First-principles data

- α-cristobalite SiO2(101) surface with 4.9 single silanol groups per nm², band of the Si-O stretch of O bonded to Ga and Si (mixed with the Ga-O stretch of O bonded to Ga and Si; one mode per cell) at the reacting site after the step Ga-O-H* + HfCl4 → Ga-O-HfCl3* + HCl (earlier: GaMe3 binds at O-H and loses Me as CH4, then H2O replaces the grafted group's Me with OH, releasing CH4 (twice)), supercell cross-section 1.6 nm²: rev-vdW-DF2 (remark: the product may have lower forms) mean length of the bonds involved in the stretch 1.606 Å
- As dangling bond backed by one each of As, Ga and In, with a SH group added, near the interface of Al2O3 on As-terminated In0.5Ga0.5As(001), 1.3 Å deep in In0.5Ga0.5As, measured from interface 2, its As-terminated (001) bottom face adjoining Al2O3: HSE06 hybrid DFT (remark: one site in one model; the passivant also bonds to other atoms) net magnetic moment (spin only) in charge state 0 0.00 μ_B
- CaF2 (Fm-3m), Ni migration by the interstitial mechanism, path: the lowest for long-range travel, charge +2: HSE06 hybrid DFT (remark: a rival form or path lies close; the supercell may bias an open shell's anisotropy; not checked against measurements) lowest principal value of the migration dipole tensor, P_saddle − ⟨P_ground⟩ with the ground state averaged over its orientations (positive when it dilates the lattice) -0.5 eV, intermediate principal value of the saddle-point elastic dipole tensor relative to the orientation-averaged ground state (positive = expansive) 5.0 eV, maximum eigenvalue of the elastic dipole difference P_saddle − ⟨Pgs⟩, with ⟨ ⟩ the average over orientations (positive = expansive) 15.2 eV
- aqueous cleavage of the Ge-S bond of Ge(OH)3-SGeH3 (a cluster model of sulfur-passivated germanium) by HF, 1 M etchant, 3 more waters treated explicitly, associative channel: ωB97M-V/C-PCM//B3LYP-D4 (remark: this method missed its lab check; no saddle was found, so a constrained structure stands in for it) TS3 free energy vs. free reactants (Ge-S bond rupture, 25 °C) 52.7 kJ/mol
- bare rutile SnO2(110), ligand transfer O* + PF5 → O-PF4* + F*, which hands F to a top Sn atom (originally bonded to 5 O), 1.29 nm² cell: r2SCAN+rVV10 (remark: not checked against measurements; sensitive to the slab's thickness) binding energy of the reactant on the surface before reaction (negative if bound) -1.83 eV, energy change from the separated reactants to the product -1.82 eV
- the aqueous cleavage of the Sc-O bond of Sc(OH)2(H2O)-OSc(OH)2(H2O) (a cluster model of Sc2O3) by HF2⁻, 3 further explicit waters, etchant at 1 mol/L, a path on which the metal first binds the new group: ωB97M-V/C-PCM//B3LYP-D4 (remark: this method missed its lab check; the change with temperature is unreliable; the metal has fewer neighbors than in many solids, so may react far more easily than its film; the metal may hold too few waters; ωB97M-V's barriers on metals are below measured ones; forms with a further bridge, which can be much lower, were left out) log10 of the pseudo-first-order Eyring rate constant per bond in s⁻¹ at 80 °C and 1 mol/L etchant 3.3
- fluorinated monoclinic HfO2(001), with 7.6 bridging F per nm², F atom (bonded to C, and to Hf of the surface) of intact adsorbed CHF3, coverage 0.95 per nm²: PBEsol ΔSCF on r2SCAN+rVV10 geometries (remark: its lab check passed, but had no case like this; one of several forms of this termination; the surface is metastable, as it has a lower form) F 1s core ionization energy (relative to the vacuum level of the surface with no adsorbate, calibrated using one experimental peak) 693.78 eV
- clean (100) surface of MgO, C atom (in a molecule with no bond to the surface; bonded to 3 H and N; one of 6 alike) of intact adsorbed HfCp(NMe2)3, coverage 0.71 × 10¹⁴ cm⁻²: PBEsol ΔSCF on r2SCAN+rVV10 geometries (remark: its lab check passed, but had no case like this) C 1s core ionization energy (relative to the vacuum level of the surface with no adsorbate, calibrated using one experimental peak) 290.38 eV
- hexagonal lanthana, substitutional vanadium impurity at the La site, net magnetization 0 μB (q = +2), 1 μB (q = +1): DD-r2SCAN (remark: such values missed their lab check) full width at half maximum of the emission band at 0 K for electron capture at charge +2 0.55 eV
- Ga DB backed by three N atoms near the interface of SiO2 with the polar faces of GaN, 0.7 Å into the GaN from interface 1, the Ga face, (0001), of GaN against SiO2, total charge 0, reaction: among the atoms of Ga-H + HCl, a step that breaks Ga-H and O-H and forms Ga-Cl and H-H: HISS + transition-state theory with a kT/h prefactor (remark: one path at one site in one model; a more direct path may be much lower; not checked against measurements) order of magnitude, log10(k/s⁻¹), of the forward rate with zero-point vibrational energy correction at 125 °C 8.2, order of magnitude, log10(k/s⁻¹), of the forward rate with zero-point vibrational energy correction at 400 °C 10.4, log10 k_−1 (k_−1 in s⁻¹, reverse step, ZPE-corrected) at 125 °C 6.6, log10 k_−1 (k_−1 in s⁻¹, reverse step, ZPE-corrected) at 400 °C 9.4
- amorphous In-Ga oxide (In:Ga = 1:5), Ga atom (bonded to 5 O; 3.73 Å from the defect) at an O vacancy holding one H (charge -1; as H on metal; the missing O was bonded to 3 Ga; nearest metals Ga at 1.8 Å, Ga at 1.8 Å, Ga at 2.0 Å, Ga at 3.3 Å and Ga at 3.6 Å): r2SCAN meta-GGA (remark: not checked against measurements; a learned potential made the glass; metals trap two of the electrons, and in HSE06 such forms are almost never as stable as charge +1; without the cell's charged background, about 0.2 eV higher per unit of positive charge; with the core hole its sign may differ) initial-state ΔBE(Ga 1s) vs. the Ga mean in the defect-free film -0.12 eV, initial-state chemical shift of the Ga 1s XPS binding energy from the same atom's defect-free value -0.02 eV
- hydrogenated amorphous silicon carbide (SiC:H) with 42% H (modelled as Si40C44H60), one HCl molecule, at one cell's bottleneck, in a ring of 9 Si and 9 C atoms, centred 1.63 Å from the nearest atom of the undisturbed glass, closest contact H to H 1.46 Å: PBE0-D3(BJ) on r2SCAN+rVV10 geometries (remark: not checked against measurements; the glass is a bond-switching model; for the intact gas, which may also react with the glass) activation energy for permeation, from the gas phase to the top of the easiest path through the glass 1.99 eV, overall diffusion barrier along the optimal minimum-energy path (MEP) through the glass, referenced to the lowest-energy site 2.52 eV